First-principles data

We ran r2SCAN+rVV10 on cubic GaP(110) with an orthorhombic CuTe(001) overlayer and found that its shortest nearest-neighbor distance across the interface is 3.55 Å and its interface dipole is -0.372 eV.
When hexagonal AlN(101̄0) with an orthorhombic HfSi₂(010) overlayer, lattice match 2 is calculated with r2SCAN+rVV10, the shortest nearest-neighbor distance across the interface is 1.84 Å and the interface dipole is 0.664 eV.
When orthorhombic Zn₂PN₃(100) with an orthorhombic ScGe(001) overlayer is calculated with r2SCAN+rVV10, the shortest nearest-neighbor distance across the interface is 2.10 Å and the interface dipole is -0.271 eV.
We ran r2SCAN+rVV10 on tetragonal RbAlF₄(001) with a cubic TaC(100) overlayer and found that its shortest nearest-neighbor distance across the interface is 3.34 Å and its interface dipole is 0.443 eV.
When Fm-3m ScS(100) on I-42d SiO2(100) is calculated with r2SCAN+rVV10, the shortest nearest-neighbor distance across the interface is 1.87 Å.
When cubic Si(100) with a hexagonal WN(101̄0) overlayer is calculated with r2SCAN+rVV10, the shortest nearest-neighbor distance across the interface is 1.80 Å and the interface dipole is 0.387 eV.
We ran r2SCAN+rVV10 on cubic GaSb(100) with a cubic TaN(100) overlayer and found that its shortest nearest-neighbor distance across the interface is 2.55 Å and its interface dipole is -1.26 eV.
We ran r2SCAN+rVV10 on cubic CdS(110) with a cubic TiRu(110) overlayer and found that its shortest nearest-neighbor distance across the interface is 2.44 Å and its interface dipole is 0.402 eV.
We ran r2SCAN+rVV10 on tetragonal ZnCN₂(110) with a cubic Ag(111) overlayer and found that its shortest nearest-neighbor distance across the interface is 2.31 Å and its interface dipole is -0.823 eV.
When tetragonal KN₃(001) with a hexagonal Zr(101̄1) overlayer is calculated with r2SCAN+rVV10, the shortest nearest-neighbor distance across the interface is 2.01 Å and the interface dipole is 0.293 eV.
We ran r2SCAN+rVV10 on Fm-3m Al(110) on P-43m Cu3NbSe4(110), fit 2 and found that its shortest nearest-neighbor distance across the interface is 2.45 Å.
When I4/mmm MoSi2(001) on R-3m AgScO2(01-12) is calculated with r2SCAN+rVV10, the shortest nearest-neighbor distance across the interface is 1.70 Å and the interface dipole is 1.26 eV.
When monoclinic HfZrO₄(102) [ferroelectric hafnia (210)] with a hexagonal Cd(0001) overlayer is calculated with r2SCAN+rVV10, the shortest nearest-neighbor distance across the interface is 2.32 Å and the interface dipole is 0.162 eV.
We ran r2SCAN+rVV10 on cubic CuI(100) with a W(110) [Im3̄m] overlayer and found that its shortest nearest-neighbor distance across the interface is 2.55 Å and its interface dipole is -0.0959 eV.
When Im-3m Cs(110) on F-43m GaP(110) is calculated with r2SCAN+rVV10, the shortest nearest-neighbor distance across the interface is 3.41 Å and the interface dipole is -2.40 eV.
We ran r2SCAN+rVV10 on orthorhombic InSbS₃(001) with a tetragonal TiAl(101) overlayer and found that its shortest nearest-neighbor distance across the interface is 2.24 Å and its interface dipole is -0.0214 eV.